IrAgCuAl9 (P4mm) (+2.25% biaxial strain in the (001) plane) was studied in GGA-PBE, where its density of states within about 0.4 eV of the Fermi energy equals 0.353 states/eV per atom and its average in-plane stress (tensile positive) equals 3.562 GPa.
Within GGA-PBE, CdMgO4Sn2 (P3m1) (on the lattice of MgCdZn2O4) (remark: doubtful) is found to have a density of states within about 0.4 eV of the Fermi energy of 0.134 states/eV per atom.
Al3Cu3MoNb (Pm) (+3% shear strain between [100] and [010]) was studied in SCAN, where its density of states within about 0.4 eV of the Fermi energy equals 0.512 states/eV per atom.
AgGa2Li (P2/m) was studied in r²SCAN, where its density of states within about 0.4 eV of the Fermi energy equals 0.262 states/eV per atom.
SnMoTe4 (P21/m) (at 1 GPa) was studied in PBE+D3(BJ), where its density of states within about 0.4 eV of the Fermi energy equals 0.599 states/eV per atom.
Within GGA-PBEsol, N3NbTaTi (P-6m2) (+2% uniaxial strain along [11-20], other dimensions held) is found to have a density of states within about 0.4 eV of the Fermi energy of 0.373 states/eV per atom.
V2TaMoP4 (P-6m2) was studied in PW91, where its density of states within about 0.4 eV of the Fermi energy equals 0.420 states/eV per atom.
CoLi6MnN4 (I222) (+1.5% biaxial strain in the (001) plane, other dimensions held) was studied in r2SCAN+rVV10 (remark: doubtful), where its density of states within about 0.4 eV of the Fermi energy equals 0.412 states/eV per atom.
Within GGA-PBE, CrCuGaW (P4mm) (at 12 GPa) is found to have a density of states within about 0.4 eV of the Fermi energy of 0.640 states/eV per atom and a maximum atom-resolved spin moment of 1.792 Bohr magnetons.
Ba2CdH8Sn (P4mm) (-3% biaxial strain in the (001) plane) was studied in PBE+D3(BJ) (remark: doubtful), where its density of states within about 0.4 eV of the Fermi energy equals 0.074 states/eV per atom.
Within GGA-PBE, MgP4Rh6 (P-6m2) (+2% biaxial strain in the (0001) plane) is found to have a density of states within about 0.4 eV of the Fermi energy of 0.467 states/eV per atom.
Pt2SSe3 (Pm) was studied in PBE+D3(BJ), where its density of states within about 0.4 eV of the Fermi energy equals 0.218 states/eV per atom.
Within PW91, Bi2Fe2Rb (I4/mmm) (spins alternating (001) planes) is found to have a density of states within about 0.4 eV of the Fermi energy of 0.529 states/eV per atom and a maximum atom-resolved spin moment of 2.408 Bohr magnetons.
Within GGA-PBE, GaMn (P4/mmm) (on the lattice of NiMn) is found to have a density of states within about 0.4 eV of the Fermi energy of 1.163 states/eV per atom and a maximum atom-resolved spin moment of 1.069 Bohr magnetons.
Within LAK, TiTaO4 (Pmn21) (+2% biaxial strain in the (100) plane, other dimensions held) is found to have a density of states within about 0.4 eV of the Fermi energy of 0.418 states/eV per atom, an electron spin polarization in an energy window around EF of 59.05 % and a maximum atom-resolved spin moment of 0.583 Bohr magnetons.
Within GGA-PBE, Co2Nb3NiRu6 (Pmm2) (at 4 GPa) is found to have a density of states within about 0.4 eV of the Fermi energy of 0.998 states/eV per atom.
Ta5HfC6 (P-3m1) was studied in GGA-PBE, where its density of states within about 0.4 eV of the Fermi energy equals 0.300 states/eV per atom.
Within PBE+D3(BJ), Mo2Te8VW (Pm) (+2.4% biaxial strain in the (001) plane) is found to have a density of states within about 0.4 eV of the Fermi energy of 0.391 states/eV per atom, an E(ε) − E(0) of 13.19 meV atom⁻¹ and an average in-plane stress (tensile positive) of 3.646 GPa.
Within GGA-PBE, C6HfNb3Si2 (P3m1) is found to have a density of states within about 0.4 eV of the Fermi energy of 0.288 states/eV per atom.
Within r2SCAN+D3(BJ), InB7P8 (Pmm2) is found to have a density of states within about 0.4 eV of the Fermi energy of 0.076 states/eV per atom.
Within GGA-PBEsol, Sn3SiSe8 (C2/m) (on the lattice of Ti3SiSe8) is found to have a density of states within about 0.4 eV of the Fermi energy of 0.307 states/eV per atom.
Au2Nb3S6Te (P-62m) was studied in r2SCAN+rVV10, where its density of states within about 0.4 eV of the Fermi energy equals 0.382 states/eV per atom.
MnFeTi4O8 (F-43m) (+2% biaxial strain in the (001) plane) was studied in PBE+U (remark: doubtful: the cells may be in different spin or electronic states, so their differences needn't come from the stated change), where its density of states within about 0.4 eV of the Fermi energy equals 0.524 states/eV per atom, its electron spin polarization in an energy window around EF equals -25.21 % and its maximum atom-resolved spin moment equals 4.422 Bohr magnetons.
Mo3ReS8 (Imm2) (+1.5% biaxial strain in the (010) plane, other dimensions held) was studied in GGA-PBEsol, where its density of states within about 0.4 eV of the Fermi energy equals 0.257 states/eV per atom.
Within GGA-PBE, Nb4S3Se5 (P3m1) (+1.5% biaxial strain in the (0001) plane) (remark: doubtful: the average over energy may be far from the value at the Fermi level itself, and can even change the other way) is found to have a density of states within about 0.4 eV of the Fermi energy of 0.720 states/eV per atom.
Within WC, CuNiSn2 (P-3m1) is found to have a density of states within about 0.4 eV of the Fermi energy of 0.396 states/eV per atom.
AlAs3B2 (P-6m2) was studied in r2SCAN+D4, where its density of states within about 0.4 eV of the Fermi energy equals 0.254 states/eV per atom.
Mo4Nb3TaW4 (Cm) was studied in GGA-PBE (remark: doubtful: the k-mesh, or the interpolation on it, may be too coarse), where its density of states within about 0.4 eV of the Fermi energy equals 0.568 states/eV per atom.
Fe7CoPdNi5 (P4mm) (-1.5% biaxial strain in the (001) plane, other dimensions held) was studied in GGA-PBEsol, where its density of states within about 0.4 eV of the Fermi energy equals 0.943 states/eV per atom, its electron spin polarization in an energy window around EF equals -19.06 %, its maximum atom-resolved spin moment equals 2.590 Bohr magnetons, its E(ε) − E(0) equals 6.956 meV atom⁻¹ and its average in-plane stress (tensile positive) equals -6.577 GPa.
Zr6BSnSi (P-62c) was studied in WC (remark: doubtful), where its density of states within about 0.4 eV of the Fermi energy equals 0.719 states/eV per atom.
Within LDA, Ti3MoSi2C6 (C2) (-1% biaxial strain in the (001) plane) is found to have a density of states within about 0.4 eV of the Fermi energy of 0.443 states/eV per atom.
Within WC, Al2FeLa3O9 (P4/mmm) (+2.4% biaxial strain in the (001) plane) is found to have a density of states within about 0.4 eV of the Fermi energy of 0.209 states/eV per atom and an electron spin polarization in an energy window around EF of -58.52 %.